Simulation summary

Within RPBE + Boltzmann transport, tetragonal Cu$_{2}$As (P4/nmm, tetragonal) (remark: the same calculation in r2SCAN missed its lab check) is found to have a ρ$_{ph}$ along the a axis at 295 K of 16.0 μΩ cm, a ρ$_{c}$(295 K), phonon-limited of 20.0 μΩ cm and a ρ$_{ph}$,avg at 295 K (average over directions) of 17.1 μΩ cm.

SiCl$_{4}$ adsorbed on GaN(10-10), with one F on each top Ga and one H on each top N (adsorbed as the whole molecule, 1.01 per square nanometre) was studied in r2SCAN+rVV10 (remark: not checked against measurements; at best metastable, as a reacted form is lower in r2SCAN+rVV10), where its E$_{ad}$ (negative values indicate attraction to the surface) equals -0.51 eV.

Within PBEsol on rescaled r2SCAN geometries, an extra F atom in amorphous Ta36Si14N50 (in one cell, at the highest saddle of the easiest endless path, with nearby atoms Si 1.88, Ta 2.07, Si 2.16 Å away, without zero-point energy) (remark: not checked against measurements; for H in metallic glasses such barriers are mostly above the measured ones; a learned potential made the glass) is found to have an E$_{a}$,perm (per atom, vs. F$_{2}$ gas) of -1.64 eV and an energy barrier to diffusion E$_{diff}$ of 2.27 eV.

the gas-phase reaction Ti(tBu)(NMe2)3 → TiH(NMe2)3 + Me2C=CH2 was studied in CCSD(T)//PBE0-D3(BJ) (remark: not checked against measurements), where its one-step enthalpy of the transition state relative to the reactants at 298 K equals 153.1 kJ mol⁻¹.

Within r2SCAN (VASP), In_Ge at the (0001) I3 (T2) stacking fault in hexagonal Ge (P6$_{3}$/mmc, hexagonal) (net charge -1 e) (remark: not checked against measurements) is found to have a segregation energy at the site closest to the fault plane (negative = bound) of 0.004 eV.

Within HSE06 hybrid DFT, an Au atom occupying a Zr lattice site (Au$_\text{Zr}$) in orthorhombic ZrPbO$_{3}$ (Pbam, orthorhombic) is found to have a highest stable defect charge state of 1 e and a lowest value of q among the stable charge states of -3 e.

Within RPBE-D3//r2SCAN+rVV10, Si(OEt)4 adsorbed on Si(111), with one H on each top Si atom (adsorbed as the whole molecule, 0.87 per square nanometre) (remark: not checked against measurements) is found to have an E$_{ad}$ (negative values indicate attraction to the surface) of -0.58 eV.

gaseous Cr(PF3)2 (name: bis(trifluorophosphine)chromium) was studied in ωB97X-D3(BJ), where its Hirshfeld atomic charge of Cr equals 0.25 e, its Hirshfeld charge on each trifluorophosphine ligand equals -0.13 e, its spin population (Hirshfeld) of the chromium atom equals 3.97 and its Hirshfeld spin population on each trifluorophosphine ligand equals 0.01.

an isolated neutral B–K atom pair (lowest state found, E(AB) − E(A) − E(B)) was studied in scalar-relativistic r2SCAN (remark: not checked against measurements), where its interatomic potential at 2.2 Å equals -0.645 eV.

Within RPBE, pseudomorphic Cu on bare TiN(100) (remark: the same calculation in r2SCAN+rVV10 missed its lab check on wetting) is found to have a ΔE$_{f}$ (ML 1) per atom vs. unstrained bulk metal, negative for wetting of 0.95 eV, a ΔE$_{f}$ (ML 2) per atom vs. unstrained bulk metal of -0.18 eV, a ΔE$_{f}$ (ML 3) per atom vs. unstrained bulk metal of 0.03 eV, a change in surface free energy from the first ML at 0 K, with the metal chemical potential set to the bulk metal of 1.70 J m⁻² and a mean adatom binding energy in the first ML, gas-phase atom reference (positive = bound) of 2.09 eV.

perovskite SrTiO$_{3}$ with 2 Sc substituting for Ti and 1 O vacancy per 4 formula units (energetically most favorable arrangement found, stress-free monoclinic cell (Cm)) was studied in r2SCAN+rVV10 (remark: not checked against measurements), where its calculated VBM–CBM gap equals 3.42 eV.

Within r2SCAN-D4//ωB97X-D3(BJ), the gas-phase dissociative electron attachment e⁻ + CrOF2 → CrOF + F⁻ (remark: not checked against measurements) is found to have a thermochemical onset at 0 K of 1.85 eV.

Within r2SCAN+rVV10//rev-vdW-DF2, Al(CH$_{3}$CH(CH$_{2}$)CH$_{3}$)(CH$_{3}$)(ad) dissociation to Al(CH$_{3}$)(ad) + CH$_{3}$CH(CH$_{2}$)CH$_{3}$(ad) over Al$_{3}$Ta(110) (Al termination) (remark: the same calculation in rev-vdW-DF2 missed its lab check; no saddle was found on the path; the top lies below the separated reactants or products) is found to have an E$_{max}$(proposed path) − E(adsorbed reactant) of 0.13 eV.

Within CCSD(T)//ωB97X-D3(BJ), dissociative electron ionisation of an isolated SiOClBr molecule giving neutral SiOBr, Cl⁺ and 2 outgoing electrons (remark: not checked against measurements) is found to have a thermochemical onset at 0 K of 17.14 eV.

the reaction CO2* → CO* + O* on Al/Ni-terminated NiAl(110) precovered with 4.3 CO per nm² (0.94 nm² cell) was studied in harmonic transition-state theory on RPBE//rev-vdW-DF2 (remark: the saddle is mainly another motion than the bond's breaking), where its log10(k$_{rev}$/s⁻¹) at 300 °C, per site at unit coverages equals -0.2.

A N atom occupying an O lattice site (N$_\text{O}$) in B1 MgO (charge +2, spin 1/2, about C2v symmetry, nucleus: O with 1 N at 1.46 Å and 4 Mg at 1.98 to 2.29 Å, 1.46 Å from the atom with the most spin) was studied in HSE06 hybrid DFT (remark: this charge is never the stable one), where its oxygen-17 hyperfine interaction tensor eigenvalue closest to zero equals 8.93 MHz, its ¹⁷O principal hyperfine coupling constant (middle by magnitude) equals 12.6 MHz, its ¹⁷O HFC principal value A$_{ii}$ (greatest in magnitude) equals -61.8 MHz and its core contribution to the ¹⁷O Fermi contact term equals 17.4 MHz.

Pt2Al3 (P-3m1) was studied in DFT (PBEsol) (remark: not checked against measurements), where its ħ²ω_p² (Drude, E ∥ a) equals 35.2 eV² and its (ħω_p,c)² equals 18.4 eV².

An O atom (bonded to 1 In, 1 Ga and 2 Zn; 3.00 Å from the defect) at an O vacancy holding two H (charge 0; as two H on metals; the missing O was bonded to 1 In, 1 Ga and 2 Zn; nearest metals Ga at 1.8 Å, Zn at 1.8 Å, Zn at 2.5 Å, In at 2.9 Å and Zn at 3.5 Å) in amorphous In-Ga-Zn-O (In:Ga:Zn = 1:3:6) was studied in HSE06 on r2SCAN geometries (remark: such values missed their lab check; a learned potential made the glass; includes a lasting rearrangement of the glass), where its C_Q(¹⁷O) equals 2.61 MHz.

The S-C pair (S$_\text{O}$–C$_\text{O}$) in monoclinic HfO$_{2}$ (P2$_{1}$/c, monoclinic) (charge -2, on the O site with 4 Hf at 2.14 to 2.25 Å and the O site with 3 Hf at 2.04 to 2.14 Å, atom: C with 4 Hf at 2.09 to 2.17 Å and 2 O at 2.61 to 2.69 Å, part of the defect) was studied in r2SCAN ΔSCF (remark: such values missed their lab check), where its C 1s core-level shift with respect to the carbon interstitial in the +4 charge state equals -12.33 eV, its initial-state contribution to the C 1s core-level shift relative to interstitial C in charge state +4 equals -10.82 eV and its final-state component of the C 1s CLS (vs. C_i with q = +4) equals -1.51 eV.

A Li atom occupying a Ga lattice site (Li$_\text{Ga}$) in monoclinic Ga$_{2}$O$_{3}$ (6-fold O-coordinated Ga site, mean distance 2.00 Å, total magnetic moment 1 μB for q = -1 and 0 μB for q = -2, metastable configuration for q = -1) was studied in r2SCAN meta-GGA (remark: this method missed its lab check), where its (2-/-) thermodynamic transition level above the valence band edge equals 0.78 eV and its (2-/-) thermodynamic transition level below the conduction band edge equals 2.24 eV.

A S atom occupying a Si lattice site (S$_\text{Si}$) in tetragonal MoSi$_{2}$ (I4/mmm, tetragonal) was studied in RPBE + defect scattering theory (remark: not checked against measurements; only the initial slope, as a whole at.% may add far less; may not be converged with the cell's size), where its isotropic average of the dilute-limit defect resistivity per at.% equals 47.1 μΩ cm per at.%.

Within r2SCAN+rVV10, the reaction Si-OH + H2 → Si-H + H2O of one molecule with one Si-OH bond in SiO$_{2}$ glass with six Si atoms per OH group (represented by Si$_{36}$O$_{75}$H$_{6}$) (at one 1.62 Å bond picked for a low transition state, with the attacked Si bonded to 4 O, and the leaving O to 1 H and 1 Si at an angle of 114° to the bond, in the product) (remark: the glass is a bond-switching model) is found to have a Si–H distance (attacked atom to the molecule's attacking atom) of 1.47 Å.

the gas-phase dissociative ionization e⁻ + SiCl(OH)2 → Si(OH)2⁺ + Cl + 2 e⁻ was studied in ωB97M-V//ωB97X-D3(BJ) (remark: not checked against measurements), where its thermochemical onset at 0 K equals 11.70 eV.

Al(C$_{2}$H$_{5}$)$_{2}$(CH$_{3}$) adsorbate on Al$_{3}$Ti(110), Al-terminated was studied in detailed balance with unit sticking on optB88-vdW//rev-vdW-DF2 (remark: the same calculation in rev-vdW-DF2 missed its lab check on binding energies; some starts fell apart, so it may be short-lived), where its log10 of the desorption rate constant in s⁻¹ at 200 °C equals 8.4, its log10 of the desorption rate constant in s⁻¹ at 300 °C equals 10.2 and its log10 of the desorption rate constant in s⁻¹ at 400 °C equals 11.5.

Within r2SCAN-D4//PBE0-D3(BJ), the gas-phase reaction InEt2(hmds) → InHEt(hmds) + C2H4 (hmds: bis(trimethylsilyl)amido) (remark: not checked against measurements) is found to have a heat of reaction at 298 K (ΔH, negative if exothermic) of 111.6 kJ mol⁻¹.

Within LAK on r2SCAN geometries, an O atom (bonded to 1 In and 3 Zn at 1.88 to 2.14 Å) in amorphous In-Ga-Zn-O (In:Ga:Zn = 1:1:2) (non-defective cell, melt-quench realization 6) (remark: such values missed their lab check; a learned potential made the glass) is found to have a C_Q(¹⁷O) of -1.18 MHz.

Within scalar-relativistic r2SCAN, an isolated neutral Ar–Zr atom pair (lowest electronic state found, unrestricted calculation) is found to have a spin-squared expectation value ⟨S²⟩ at 1.2 Å of 1.00, a spin-squared expectation value ⟨S²⟩ at 1.3 Å of 1.01, a spin-squared expectation value ⟨S²⟩ at 1.4 Å of 1.01, a spin-squared expectation value ⟨S²⟩ at 1.5 Å of 1.01, a spin-squared expectation value ⟨S²⟩ at 1.6 Å of 2.36 and a spin-squared expectation value ⟨S²⟩ at 1.8 Å of 2.41.

Within ωB97M-V//ωB97X-D3(BJ), the gas-phase dissociative electron attachment e⁻ + TiCl3(NHtBu) → TiCl2(NHtBu) + Cl⁻ (remark: not checked against measurements) is found to have a thermochemical onset at 0 K of 0.33 eV.

the second transition state in the aqueous cleavage of the In-O bond of [In(OH)3-OSi(OH)3]⁻ (a cluster model of a silicate of In) by H3PO4 (3 further explicit waters, etchant at 1 mol/L, a path on which the metal first binds the new group; at this point: H transfer) was studied in ωB97M-V/SMD//B3LYP-D4, where its WBI of the In–O bond to the leaving group equals 0.31, its IAO net charge q(In) of the central atom equals 1.58 e and its IAO charge on the leaving O equals -0.97 e.

Within B2GP-PLYP-D3(BJ)//ωB97X-D3(BJ), dissociative electron ionisation of an isolated TaCl$_{3}$(OH) molecule into TaCl$_{3}$⁺, neutral OH and 2 outgoing electrons (remark: not checked against measurements) is found to have a thermochemical onset at 0 K of 12.42 eV.

PF$_{3}$ adsorbed at the (011) face of IrSi with Si termination (axis convention b < a < c) was studied in rev-vdW-DF2 (remark: this method missed its lab check), where its adsorption energy, with more negative values meaning stronger binding equals -1.30 eV and its formation energy relative to HF(g), PH$_{3}$(g) and H$_{2}$(g) equals -2.70 eV.

Within ωB97M-V/C-PCM//B3LYP-D4, the aqueous cleavage of the Si-Si bond of SiH2(OH)-SiH2PH2 (a cluster model of phosphorus-doped silicon) by water (3 further explicit waters, in pure water, an alternative to the lowest path found, associative path) (remark: this method missed its lab check) is found to have a largest free energy barrier at 25 °C measured from the reactants or any preceding minimum of 111.1 kJ mol⁻¹.